Computed values

When SrPtPdO6 [P312] is calculated with SevenNet-0 (machine-learned potential), the elastic modulus C44 is 30.39 GPa, the Voigt-Reuss-Hill Poisson ratio ν_VRH is 0.358, the longitudinal wave speed cL in a polycrystal is 4.561 km s⁻¹, the polycrystalline transverse sound velocity is 2.143 km s⁻¹ and the θD from the mean sound velocity is 294.5 K.
We ran GAM on PdNiZnIn [F-43m, no. 216] and found that its elastic modulus C44 is 77.89 GPa and its Voigt-Reuss-Hill Poisson ratio ν_VRH is 0.344.
We ran PET-OMAD-S+D3(BJ) (machine-learned potential) on TiSn4Se10 [P-3m1, no. 164] and found that its elastic modulus C44 is 17.52 GPa and its Voigt-Reuss-Hill Poisson ratio ν_VRH is 0.280.
We ran EAM (force field) on WPt8 [I4/mmm, no. 139] and found that its elastic modulus C44 is 64.70 GPa, its Voigt-Reuss-Hill Poisson ratio ν_VRH is 0.405, its longitudinal wave speed cL in a polycrystal is 3.863 km s⁻¹, its polycrystalline transverse sound velocity is 1.541 km s⁻¹ and its θD from the mean sound velocity is 209.2 K.